bare C54-TiSi2(001), reaction Ru(tmm)(CO)3 → Ru(CO)3* + tmm* (Ru(tmm)(CO)3 = tricarbonyl(trimethylenemethane)ruthenium) at a full inhibitor layer of butanethiol (bound by BuSH → C4H9S* + H*; 5.1 per nm²), 1.57 nm² cell by rev-vdW-DF2//r²SCAN+rVV10 (remark: not checked against measurements; a surface atom is drawn up, over an unknown barrier; from a constrained structure, not a true saddle; its electronic state is in doubt; other bonds change too; the slab has a lower form) -> transition-state energy (relative to the separated reactants) 3.53 eV, activation barrier (from the adsorbed state) 3.86 eV, shift of the transition-state energy by the inhibitor (inhibited less uninhibited surface, each at its best site) 5.99 eV
the gas-phase reaction HfCl4 + cyclo[NHSiH2NHSiH2] → Hf(NHSiH2NHSiH2Cl)Cl3, second reactant: a molecular model of a silazane ring of two Si; surface modeled: silicon nitride by CCSD(T)//ωB97X-D3(BJ) (remark: not checked against measurements; the new group bends back onto the metal, which a surface may not allow; a structure keeps a stray imaginary mode) -> reaction enthalpy at 298 K -109.5 kJ/mol
gaseous Mo(CO)(N2), name: carbonyl(dinitrogen)molybdenum by ωB97M-V//ωB97X-D3(BJ) (remark: a ground state's spin is unsure) -> change in the cation's energy on relaxing from the neutral's geometry -0.36 eV
slab model of the tetragonal ZrO2 (001) surface (P42/nmc, free-standing, 6 cation layers), 3.6 × 3.6 × 5.2 Å cell setting, each surface with 1 × (2 N in place of 3 O) per 26 Å² cell by r²SCAN+rVV10 (remark: not checked against measurements; it may have no barrier to the lower form; only metastable) -> surface energy (mean of both faces, relative to the crystal and free NH3 and H2O at 0 K) 5.62 J/m2, energy relative to the bulk monoclinic (P21/c) phase and free NH3 and H2O at 0 K 1570.5 meV per cation, energy change from the bare film (per 3 O replaced by 2 N, taking up NH3 and giving off H2O, negative if favorable) 6.398 eV, energy above the lowest structure found for this film 161 meV per cation, magnitude of the difference between its faces' vacuum levels 0.01 eV, change in ionisation energy from the bare film (from the bulk band edge, mean of both faces) -1.98 eV
In-Ga-Zn oxide (amorphous, 4:2:3 metal atomic ratio), In atom (bonded to 5 O; 3.90 Å from the defect) at an O vacancy holding one H (charge +1; as H on metal; the missing O was bonded to 1 In, 1 Ga and 2 Zn; nearest metals Ga at 1.7 Å, Zn at 2.1 Å, In at 2.5 Å, Zn at 2.8 Å and Zn at 3.5 Å) by HSE06 on r²SCAN geometries (remark: such values missed their lab check, which had only other elements; a learned potential made the glass) -> quadrupole coupling C_Q of ¹¹⁵In 247 MHz
interstitial H near the interface of Si0.5Ge0.5 strained to Si(001), 4.1 Å from interface 1 into the Si, q = +1: bonded to 2 Si, q = -1: bonded to 1 Si by TASK (remark: one site in one model; the same calculation in HSE06 missed its lab check) -> transition level above valence band of Si0.5Ge0.5 (+1/-1) 0.17 eV
In-Ga-Zn oxide (amorphous, 3:1:1 metal atomic ratio), O atom (bonded to 2 In and 1 Ga; 3.51 Å from the defect) at interstitial H (charge +1; as a hydroxyl; nearest metals Zn at 2.5 Å, In at 2.7 Å, Zn at 2.7 Å, In at 2.8 Å and Zn at 2.8 Å) by r2SCAN meta-GGA (remark: such values missed their lab check; a learned potential made the glass) -> quadrupole coupling C_Q of ¹⁷O 3.78 MHz, field-gradient asymmetry η 0.55
AlN(0001), with NH2 on three in four of the top Al atoms and NH3 on the rest, etch step *Al + *NH2 + HF(g) + NH3(g) → *Al-F + NH3(g) + NH3(g) (HF turning NH2 into NH3, with NH3 as the proton's relay), 1.00 nm² cell by r²SCAN+rVV10 (remark: the polar slab has an unscreened field) -> length of the new Al-F bond in the product 1.72 Å
H/Si(001)-(2×1) surface, reaction SiH3CH3(g) + H* → SiH2CH3* + H2(g) (exchange with a surface group; the two bonds swap partners) at a surface Si atom, lateral cell size 2.36 nm² by HSE06-D3(BJ)//r²SCAN+rVV10 (remark: its k-points omit Γ, so the gap may be too wide) -> lowest unoccupied level of the slab (after the step, with any gaseous product gone, relative to vacuum) -3.15 eV
Mo in the Σ = 5 (310) symmetric tilt boundary of fcc Cu, tilt axis [001], sitting substitutionally on Cu positions, solute excess counted as 2.47 solute atoms per nm² by PBEsol + Landauer transport (remark: the same calculation in r2SCAN missed its lab check on pure metals' clean boundaries; what a magnetic solute adds depends strongly on the functional; the functionals differ on the solute's moment; may not be converged; its magnetic state is unsure) -> specific resistance of one spin channel alone (spin up) 1.29 fΩ m², specific resistance of one spin channel alone (spin down) 1.29 fΩ m²
α-cristobalite SiO2 (101) with silanol number αOH = 4.9 nm⁻² (single silanols), surface O atom (bonded to H and Si, and to Hf of the adsorbate; level with the adsorbate-free surface's top heavy atom) beside intact adsorbed Hf(OEt)4, adsorbate coverage of 0.61 per nm² by PBEsol ΔSCF on r²SCAN+rVV10 geometries (remark: its lab check passed, but had no case like this; at best metastable, as a reacted form is lower) -> core-level O 1s binding energy (from the vacuum level of the adsorbate-free surface, calibrated to one measured line) 538.71 eV, core-level O 1s binding-energy shift (relative to the substrate's own line) 0.77 eV
In-Ga-Zn oxide (amorphous, 2:1:3 metal atomic ratio), O atom (bonded to 2 In, 1 Ga and 1 Zn; 2.81 Å from the defect) at an O vacancy holding two H (charge 0; as two H on metals; the missing O was bonded to 1 In, 1 Ga and 2 Zn; nearest metals Ga at 1.9 Å, Zn at 2.1 Å, Zn at 2.1 Å, In at 2.4 Å and Zn at 3.3 Å) by r2SCAN meta-GGA (remark: such values missed their lab check; a learned potential made the glass) -> quadrupole coupling C_Q of ¹⁷O 3.07 MHz, field-gradient asymmetry η 0.44
the gas-phase reaction PdCp(allyl) + H2O → Pd(allyl)(OH) + CpH by r²SCAN-D4//PBE0-D3(BJ) (remark: not checked against measurements) -> reaction enthalpy at 298 K 122.1 kJ/mol
hexagonal InN, arsenic at the indium position (As_{In}), for atomic reservoirs at Δμ(As) = -0.78 eV and Δμ(In) = 0 eV, zero being the pure element by r²SCAN with HSE06 band edges + a hydrogenic model with r²SCAN's band mass (remark: an unsure finite-size correction; not checked against measurements) -> formation energy with Fermi level at valence band top (charge +1) -0.17 eV, formation energy with Fermi level at valence band top (charge 0) 0.50 eV
gaseous TiF3(NMe2), name: (dimethylamido)trifluorotitanium by binary-encounter-Bethe (BEB) theory on Hartree-Fock orbitals with an ωB97M-V threshold (remark: not checked against measurements; Hartree-Fock's electronic state may differ from DFT's) -> total electron-impact ionization cross section at 70 eV 11.9 Å², total electron-impact ionization cross section at 100 eV 12.4 Å², total electron-impact ionization cross section at 200 eV 10.8 Å², total electron-impact ionization cross section at 500 eV 6.87 Å², total electron-impact ionization cross section at 1000 eV 4.31 Å²
mercury–lead neutral-atom pair in isolation, most stable electronic state found, plus sign indicates excess positive charge on the Pb side by scalar-relativistic r²SCAN -> dipole moment (1.6 Å apart) -0.02 D, dipole moment (1.8 Å apart) -0.32 D, dipole moment (2 Å apart) -0.55 D, dipole moment (2.2 Å apart) -0.74 D, dipole moment (2.4 Å apart) -0.90 D, dipole moment (2.6 Å apart) -1.01 D
rocksalt (RS) Al0.75Sc0.25N supercell with substitutional doping of 8.33 Hf per 100 cations and 8.33 C per 100 anions, stress-free, Al32Sc12Hf4C4N44 SQS supercell, one configuration by HSE06 on r²SCAN+rVV10 geometries (remark: the same calculation in r2SCAN+rVV10 missed its lab check) -> energy relative to the wurtzite phase 144.2 meV per formula unit
InGaZnO4 with an amorphous structure, O atom (bonded to 2 In and 2 Ga; 2.66 Å from the defect) at an O vacancy holding two H (charge 0; as two H on metals; the missing O was bonded to 3 In and 1 Zn; nearest metals In at 2.1 Å, In at 2.3 Å, Zn at 2.3 Å, In at 2.4 Å and Zn at 2.9 Å) by r2SCAN meta-GGA (remark: such values missed their lab check; a learned potential made the glass; includes a lasting rearrangement of the glass) -> quadrupole coupling C_Q of ¹⁷O 1.77 MHz, field-gradient asymmetry η 0.50
gas-phase reaction e + AuI → Au⁺ + I + 2e by PBE0-D3(BJ)//ωB97X-D3(BJ) (remark: not checked against measurements; includes a large, rough spin-orbit shift) -> thermochemical threshold energy at 0 K 11.62 eV
CH3I adsorbed on the Co/Si-terminated CoSi2(110) surface by detailed balance with unit sticking on RPBE//rev-vdW-DF2 (remark: the same calculation in rev-vdW-DF2 missed its lab check on binding energies) -> log10 of the desorption rate constant in s⁻¹ (200 °C) 13.4, log10 of the desorption rate constant in s⁻¹ (300 °C) 13.6, log10 of the desorption rate constant in s⁻¹ (400 °C) 13.7
In-Ga-Zn oxide (amorphous, 2:3:1 metal atomic ratio), In atom (bonded to 5 O; 3.84 Å from the defect) at an O vacancy holding one H (charge +1; as H on metal; the missing O was bonded to 1 In and 2 Ga; nearest metals Ga at 1.8 Å, In at 2.2 Å, Ga at 2.9 Å, Ga at 3.4 Å and Ga at 3.6 Å) by r2SCAN meta-GGA (remark: such values missed their lab check, which had only other elements; a learned potential made the glass; includes a lasting rearrangement of the glass) -> quadrupole coupling C_Q of ¹¹⁵In -117 MHz, field-gradient asymmetry η 0.57
In-Ga-Zn oxide (amorphous, 10:1:1 metal atomic ratio), O atom (bonded to 2 In, 1 Ga and 1 Zn at 1.95 to 2.33 Å), defect-free, melt-quenched sample 2 by r²SCAN with semicore states (remark: such values missed their lab check; a learned potential made the glass) -> quadrupole coupling C_Q of ¹⁷O 2.76 MHz
breakdown of Al(CH3)2 already adsorbed on rhodium (111) into Al(CH3)* and CH3* by harmonic transition-state theory on r²SCAN+rVV10//rev-vdW-DF2 (remark: the same calculation in rev-vdW-DF2 missed its lab check on barriers; no saddle was found on the path; the slab's lower magnetic state isn't used) -> log10 of the forward rate constant in s⁻¹ (200 °C) 12.9, log10 of the forward rate constant in s⁻¹ (300 °C) 13.0, log10 of the forward rate constant in s⁻¹ (400 °C) 13.0, log10 of the backward rate constant in s⁻¹ (300 °C, per site at unit coverages) 10.6
reaction of adsorbed Al(CH3)2 with adsorbed RuCl2(CO)3 to form adsorbed Al(CH3)2Cl and RuCl(CO)3 on Ru(0001) by harmonic transition-state theory on optB88-vdW//rev-vdW-DF2 (remark: the same calculation in rev-vdW-DF2 missed its lab check on barriers; only an estimate, as no saddle converged) -> log10 of the forward rate constant in s⁻¹ (200 °C, per site at unit coverages) 9.1, log10 of the forward rate constant in s⁻¹ (300 °C, per site at unit coverages) 9.4, log10 of the forward rate constant in s⁻¹ (400 °C, per site at unit coverages) 9.7, log10 of the backward rate constant in s⁻¹ (300 °C, per site at unit coverages) 8.6
zinc-blende GaP in F-43m, O on P's site, net spin 0 μB at charge +1 and 1 μB at charge 0 by HISS (remark: this level is far from its measurements; this method missed its lab check) -> transition level above valence band (+1/0) 1.63 eV, transition level below conduction band (+1/0) 0.91 eV [experiment: GaP (F-43m): defect level above the valence band 1.4515 eV (for O, donor, photoneutralization threshold), defect level below the conduction band 898 meV (for O, donor, isolated O on P site)]
c-BN, defect pair of oxygen at the nitrogen position and a boron-site vacancy (O_{N}–V_{B}), q = -2 by r2SCAN meta-GGA -> Bader charge of B (mean over 3 atoms 1.9 Å from the defect's centre) 2.24 e, Bader charge of N (mean over 3 atoms 2.1 Å from the defect's centre) -2.20 e, Bader charge of B (mean over 4 atoms 2.7 Å from the defect's centre) 2.20 e, Bader charge of N (mean over 3 atoms 3.2 Å from the defect's centre) -2.20 e, Bader charge of B (mean over 3 atoms 3.2 Å from the defect's centre) 2.20 e
SiCl2I2 adsorbed on the Co/Si-terminated CoSi(100) surface by detailed balance with unit sticking on optB88-vdW//rev-vdW-DF2 (remark: the same calculation in rev-vdW-DF2 missed its lab check on binding energies; an adsorbed state has a lower form, perhaps behind a barrier) -> log10 of the desorption rate constant in s⁻¹ (200 °C) 2.2, log10 of the desorption rate constant in s⁻¹ (300 °C) 4.8, log10 of the desorption rate constant in s⁻¹ (400 °C) 6.5
hydroxylated (0001) surface of α-Al2O3 with a bridging OH density of 15.3 nm⁻², O atom (bonded to Mo; accepting an H bond from O) of intact adsorbed MoOCl4, adsorbate coverage of 0.73 per nm² by r²SCAN ΔSCF on r²SCAN+rVV10 geometries (remark: not checked against measurements; a bond of the surface opens; less sure, as electrons probably drifted into a level that the hole pulls down) -> core-level O 1s binding-energy shift (relative to O bonded to Mo in gaseous MoOCl4) -3.36 eV, final-state (screening) part of the O 1s shift (relative to O bonded to Mo in gaseous MoOCl4) -1.40 eV
Sc-doped polar orthorhombic Hf0.5Zr0.5O2 (Pca2₁) with Sc on 6.25% of cation sites and charge-compensating vacancies on 1.56% of O sites, (001) film, 0% epitaxial strain, one Hf15Zr15Sc2O63 SQS supercell by r²SCAN+rVV10 -> mean Born effective charge of Sc 3.92 e, mean Born effective charge of Hf 5.21 e, mean Born effective charge of Zr 5.30 e, mean Born effective charge of O -2.63 e
rupture of the Si–Cl bond in SiCl2(OH)-Cl by hydrolysis in aqueous medium with HF as promoter, associative pathway, 3 additional explicit waters, etchant concentration 1 mol/L by ωB97M-V/SMD//B3LYP-D4 (remark: this method missed its lab check) -> electronic energy of the reactant complex relative to the separated reactants -30.0 kJ/mol, electronic energy of the first transition state relative to the separated reactants (Si-O forms and H transfer) -17.2 kJ/mol, electronic energy of the first intermediate relative to the separated reactants (adduct) -37.8 kJ/mol, electronic energy of the second transition state relative to the separated reactants (2 H transfers) -24.0 kJ/mol, electronic energy of the second intermediate relative to the separated reactants (adduct) -47.2 kJ/mol, electronic energy of the third transition state relative to the separated reactants (Si-Cl breaks and H transfer) -37.4 kJ/mol
gas-phase dissociation GeHMeCl2⁻ → GeHMeCl⁻ + Cl by ωB97M-V//ωB97X-D3(BJ) (remark: not checked against measurements) -> dissociation energy at 0 K 2.83 eV
MoCp(CO)3 adsorbed on Mo(110) by rev-vdW-DF2 -> shortest bond from adsorbate Mo to surface Mo 2.82 Å, shortest bond from adsorbate C to surface Mo 2.18 Å, shortest bond from adsorbate O to surface Mo 2.10 Å, longest Mo-C bond length within the adsorbate 2.35 Å, C-C bond length within the adsorbate 1.43 Å, longest C-O bond length within the adsorbate 1.37 Å